Simulation summary

Crystal & Space group & Case & Method & Remark & Result & lab value \\
\hline
monoclinic BaLiBiTe$_3$ & P2$_1$/m & - & PET-MAD-S 1.6 (machine-learned potential) & - & Hill shear modulus 14.99 GPa; modulus of elasticity (Hill average) 38.27 GPa; ν$_H$ 0.276; polycrystalline P-wave velocity 2.896 km s⁻¹; speed of sound (shear waves, polycrystal) 1.610 km s⁻¹; Debye temperature (elastic) 162.9 K & - \\
monoclinic C$_6$H$_2$Cl$_2$O$_4$ & P2$_1$/c & - & HSE06+D3(BJ) & - & electron effective mass m* 3.13 m₀ & - \\
tetragonal Ti$_5$Co$_3$ & P4/mmm & at 12 GPa & MS1 & - & magnetization M 0.2 μB/atom & - \\
rhombohedral Co$_3$Cu$_2$AgSb$_6$ & R-3 & - & DFT-HSE06 & - & N(E) within ~0.4 eV of E$_F$ 0.407 states/eV per atom & - \\
Sc2RePt3Si4 & P-4m2 & - & MACE-MPA-0 (machine-learned potential) & - & bulk modulus B 172 GPa & - \\
tetragonal WO$_2$ & I4$_1$/a & - & optPBE-vdW & - & calculated band-gap energy 0.0 eV & - \\
MnFe2PtPd2 & C2/m & - & PET-OMat-S (machine-learned potential) & - & Hill shear modulus 67.39 GPa; modulus of elasticity (Hill average) 177.4 GPa; ν$_H$ 0.316; polycrystalline P-wave velocity 4.741 km s⁻¹; speed of sound (shear waves, polycrystal) 2.458 km s⁻¹; Debye temperature (elastic) 337.8 K & - \\
monoclinic LiCdAlTe$_3$ & Cm & - & PET-MAD-S 1.6 (machine-learned potential) & - & cell volume per atom 31 Å^3/atom & - \\
trigonal AuAgPd$_2$In$_2$ & P3m1 & under biaxial strain of +3% in the (0001) plane & DFT-r2SCAN & - & lattice parameter along the a axis 4.741 angstrom; unit-cell edge length c 5.608 angstrom; volumetric mass density 11.37 g/cm3; average nearest-neighbor distance 2.782 angstrom; shortest bond length from Pd to its first coordination sphere 2.777 angstrom; largest Pd–ligand distance in the first coordination shell 3.397 angstrom & - \\
orthorhombic Ta$_3$Mo$_5$ & Imm2 & under biaxial strain of -1% in the (100) plane & EAM (force field) & - & cell volume per atom 16 Å^3/atom & - \\
rocksalt CdS & Fm-3m & (111) plane strained biaxially by +3.6%, remaining dimensions unchanged & revM11 & - & calculated band-gap energy 5.6 eV & unstrained CdS (phase not stated): band gap = 2.4 eV (bulk macrocrystals) \\
La2AsSe & Fmmm & - & HISS & - & N(E) within ~0.4 eV of E$_F$ 0.324 states/eV per atom & - \\
cubic Cs$_2$PdH$_6$ & Fm-3m & - & DFT-r2SCAN & - & cell volume per atom 20 Å^3/atom & - \\
tetragonal Fe$_5$Co$_2$Pt & I-4m2 & - & MACE-MPA-0 (machine-learned potential) & without LO-TO splitting & highest Γ-point phonon frequency 264 cm⁻¹ & - \\
tetragonal Hg$_2$PbSiP$_4$ & I-4 & - & SG4 & - & ΔE$_f$ 0.1 eV per atom & - \\
tetragonal CTe$_2$ & P4$_2$/mnm & at 1.5 GPa & r2SCAN+D3(BJ) & - & reciprocal of the direction-averaged inverse hole effective mass 0.354 m₀ & - \\